DFT results

At the r2SCAN, for the best-conducting or the mean polarisation level, Nb2GaC MAX phase (P63/mmc) (remark: above a zero of ε1 at 1.54 eV that is too damped to count) shows an energy of the lowest-lying plasmon mode for the most conducting or the mean polarization of 19.94 eV.
According to PBEsol, for the best-conducting or the mean polarisation, Sc4C2As (Cmcm) (wavelength: 633, thickness: 10) (remark: above a zero of ε1 at 0.51 eV that is too damped to count) has an energy of the lowest-lying plasmon mode for the most conducting or the mean polarization of 16.87 eV.
According to r2SCAN, for the best-conducting or the mean polarisation, Ta8CN7 (Fm-3m) (remark: above a zero of ε1 at 4.39 eV that is too damped to count) has an energy of the lowest-lying plasmon mode for the most conducting or the mean polarization of 19.91 eV.
At the r2SCAN, for the best-conducting or the mean polarisation level, D023-ZrGa3 (I4/mmm) (remark: above a zero of ε1 at 0.96 eV that is too damped to count) shows an energy of the lowest-lying plasmon mode for the most conducting or the mean polarization of 15.24 eV.
According to r2SCAN, for the best-conducting or the mean polarisation, the tantalum niobium telluride TaNb3Te8 (P-6m2) (remark: above a zero of ε1 at 0.83 eV that is too damped to count) has an energy of the lowest-lying plasmon mode for the most conducting or the mean polarization of 18.85 eV.
According to r2SCAN, for the best-conducting or the mean polarisation, Sc4GeSe3 (Pm-3m) (remark: above a zero of ε1 at 1.39 eV that is too damped to count) has an energy of the lowest-lying plasmon mode for the most conducting or the mean polarization of 18.29 eV.
According to r2SCAN+rVV10, for the best-conducting or the mean polarisation, the mercury indium telluride Hg4In5Te (C2/m) has an energy of the lowest-lying plasmon mode for the most conducting or the mean polarization of 11.04 eV.
At the PBEsol, for the best-conducting or the mean polarisation level, NaCl-type yttrium monotelluride (wavelength: 800, thickness: 10) (remark: above a zero of ε1 at 2.12 eV that is too damped to count) shows an energy of the lowest-lying plasmon mode for the most conducting or the mean polarization of 13.14 eV.
At the r2SCAN+rVV10, for the best-conducting or the mean polarisation level, the titanium technetium antimonide TiTc2Sb (Fm-3m) (remark: above a zero of ε1 at 0.79 eV that is too damped to count) shows an energy of the lowest-lying plasmon mode for the most conducting or the mean polarization of 21.19 eV.
At the r2SCAN, for the best-conducting or the mean polarisation level, hexagonal yttrium disilicide shows an energy of the lowest-lying plasmon mode for the most conducting or the mean polarization of 15.82 eV.
According to r2SCAN, for the best-conducting or the mean polarisation, PrGeSi (Imma) has an energy of the lowest-lying plasmon mode for the most conducting or the mean polarization of 14.56 eV.
According to r2SCAN+rVV10, for the best-conducting or the mean polarisation, intermetallic MoNi8 (I4/mmm) (remark: above a zero of ε1 at 11.00 eV that is too damped to count) has an energy of the lowest-lying plasmon mode for the most conducting or the mean polarization of 12.69 eV.
According to r2SCAN, for the best-conducting or the mean polarisation, intermetallic HfCu (P4/nmm) (remark: above a zero of ε1 at 1.20 eV that is too damped to count) has an energy of the lowest-lying plasmon mode for the most conducting or the mean polarization of 13.25 eV.
According to PBEsol, for the best-conducting or the mean polarisation, intermetallic Ti4ZnBi2 (I4/mcm) (wavelength: 555, thickness: 200) (remark: above a zero of ε1 at 1.03 eV that is too damped to count) has an energy of the lowest-lying plasmon mode for the most conducting or the mean polarization of 16.23 eV.
At the r2SCAN, for the best-conducting or the mean polarisation level, CuAu2AsSe4 (I-4) (remark: above a zero of ε1 at 0.26 eV that is too damped to count) shows an energy of the lowest-lying plasmon mode for the most conducting or the mean polarization of 15.35 eV.
According to r2SCAN, for the best-conducting or the mean polarisation, intermetallic Li2MgIn (Fm-3m) (remark: above a zero of ε1 at 1.70 eV that is too damped to count) has an energy of the lowest-lying plasmon mode for the most conducting or the mean polarization of 11.19 eV.
At the r2SCAN+rVV10, for the best-conducting or the mean polarisation level, intermetallic Sr3In2 (I4/mmm) shows an energy of the lowest-lying plasmon mode for the most conducting or the mean polarization of 9.67 eV.
At the r2SCAN+rVV10, for the best-conducting or the mean polarisation level, Sc5GeTe4 (I4/m) (remark: above a zero of ε1 at 1.23 eV that is too damped to count) shows an energy of the lowest-lying plasmon mode for the most conducting or the mean polarization of 17.00 eV.
At the r2SCAN, for the best-conducting or the mean polarisation level, the rhodium tin silicide Rh2SnSi (Pmmn) (remark: above a zero of ε1 at 0.94 eV that is too damped to count) shows an energy of the lowest-lying plasmon mode for the most conducting or the mean polarization of 18.84 eV.
According to r2SCAN+rVV10, for the best-conducting or the mean polarisation, Hf2Sb3Te (Cm) (remark: above a zero of ε1 at 0.67 eV that is too damped to count) has an energy of the lowest-lying plasmon mode for the most conducting or the mean polarization of 17.63 eV.
At the r2SCAN, for the best-conducting or the mean polarisation level, Hf3C2As (P63/mmc) (remark: above a zero of ε1 at 1.33 eV that is too damped to count) shows an energy of the lowest-lying plasmon mode for the most conducting or the mean polarization of 20.93 eV.
According to r2SCAN, for the best-conducting or the mean polarisation, TiTaSi (Fmmm) (remark: above a zero of ε1 at 1.35 eV that is too damped to count) has an energy of the lowest-lying plasmon mode for the most conducting or the mean polarization of 19.67 eV.
According to r2SCAN, for the best-conducting or the mean polarisation, intermetallic Zr2Al3 (Fdd2) (remark: above a zero of ε1 at 0.94 eV that is too damped to count) has an energy of the lowest-lying plasmon mode for the most conducting or the mean polarization of 16.35 eV.
According to r2SCAN, for the best-conducting or the mean polarisation, the samarium copper germanide SmCu2Ge2 (I4/mmm) (remark: above a zero of ε1 at 0.93 eV that is too damped to count) has an energy of the lowest-lying plasmon mode for the most conducting or the mean polarization of 15.77 eV.
According to r2SCAN, for the best-conducting or the mean polarisation, Mg3Au2Hg (P4/mmm) has an energy of the lowest-lying plasmon mode for the most conducting or the mean polarization of 7.85 eV.
According to PBEsol, for the best-conducting or the mean polarisation, Sc4PSe3 (Cmmm) (wavelength: 633, thickness: 10) (remark: above a zero of ε1 at 1.78 eV that is too damped to count) has an energy of the lowest-lying plasmon mode for the most conducting or the mean polarization of 17.84 eV.
According to r2SCAN+rVV10, for the best-conducting or the mean polarisation, the scandium titanium iridium boride Sc2TiIr5B2 (P4/mbm) (remark: above a zero of ε1 at 1.14 eV that is too damped to count) has an energy of the lowest-lying plasmon mode for the most conducting or the mean polarization of 21.71 eV.
According to r2SCAN, for the best-conducting or the mean polarisation, intermetallic TmMg3Au2 (Pmc21) has an energy of the lowest-lying plasmon mode for the most conducting or the mean polarization of 11.85 eV.
At the PBEsol, for the best-conducting or the mean polarisation level, Ti4CO5 (C2/m) (wavelength: 633, thickness: 10) (remark: above a zero of ε1 at 1.43 eV that is too damped to count) shows an energy of the lowest-lying plasmon mode for the most conducting or the mean polarization of 12.01 eV.
According to r2SCAN+rVV10, for the best-conducting or the mean polarisation, Y5Se5S2 (C2/m) (remark: above a zero of ε1 at 1.04 eV that is too damped to count) has an energy of the lowest-lying plasmon mode for the most conducting or the mean polarization of 17.72 eV.
At the r2SCAN+rVV10, for the best-conducting or the mean polarisation level, intermetallic Sr2SnBi2 (P4/mbm) (remark: above a zero of ε1 at 0.83 eV that is too damped to count) shows an energy of the lowest-lying plasmon mode for the most conducting or the mean polarization of 11.07 eV.
According to r2SCAN+rVV10, for the best-conducting or the mean polarisation, intermetallic RhAuBi4 (P21/c) (remark: above a zero of ε1 at 0.66 eV that is too damped to count) has an energy of the lowest-lying plasmon mode for the most conducting or the mean polarization of 14.33 eV.